## Ga1 La1 O1 S2 in Pbcm, No. 57, gap: G0W0, wavelength: 589, thickness: 500
r²SCAN results
calculated Kane energy of the transition across the least direct gap: 0.33 eV

## Cr1 O1 S2 Sc1 in Pnma, No. 62
r²SCAN results
calculated Kane energy of the transition across the least direct gap: 0.55 eV